Calculated properties

According to HSE06, Li$_{2}$TlCa$_{4}$InO$_{8}$ [P2, no. 3] has a calculated band gap of 3.4 eV.
According to r²SCAN+U, the (010) LuWO$_{4}$ surface [P2/c, no. 13] has a surface energy of 1.0 J/m².
At the G0W0 with spin-orbit coupling level, K$_{6}$Li$_{5}$TlBa$_{5}$Zn$_{6}$GeF$_{36}$ [Cm, no. 8] shows a calculated band gap of 6.6 eV.
According to r²SCAN, LiCaZnSiC6 [Cm] has a formation energy of -0.2 eV per atom.
According to r²SCAN+U, K$_{2}$Ni$_{2}$C$_{6}$O$_{15}$ [R$\bar{3}$c, no. 167] has a volume of 12 Å³ per atom.
At the r²SCAN level, RbZnHTe [P2$_{1}$/m, no. 11] shows a magnetic moment of 0.0 μB per atom.
According to r²SCAN, Pt$_{8}$Pb [I4/mmm, no. 139] has a density of 20.32 g/cm³, a cohesive energy of 5.38 eV/atom and a states at Fermi level of 1.077 per eV per atom.
At the r²SCAN level, the (151) ZrAlSi surface [Cmcm, no. 63] shows a work function of 3.8 eV.
At the r²SCAN level, SrZrB$_{2}$S$_{6}$ [R$\bar{3}$, no. 148] shows a volume of 23 Å³ per atom.
According to r²SCAN+rVV10, the (103) Ba$_{6}$Mg$_{7}$F$_{26}$ surface [Immm, no. 71] has a surface energy of 0.8 J/m².
According to HSE06, NaGaGeO4 [Pna21] has a calculated band gap of 5.2 eV.
At the r²SCAN level, As6KTi5 [R-3m, no. 166] shows a shear modulus of 47 GPa and a Young's modulus of 118 GPa.
At the r²SCAN level, the (107) surface of BaSrCaH4Cl2 [I4mm] shows a surface energy of 0.5 J/m².
At the r²SCAN level, LiTi$_{2}$Ta$_{2}$N$_{5}$ [R$\bar{3}$m, no. 166] shows a bulk modulus of 218 GPa.
At the r²SCAN level, ZrAl [R$\bar{3}$m, no. 166] shows a magnetic moment of 0.0 μB per atom.
According to G0W0@r²SCAN, VBO4 [I-4] has a calculated band gap by G0W0 of 5.33 eV.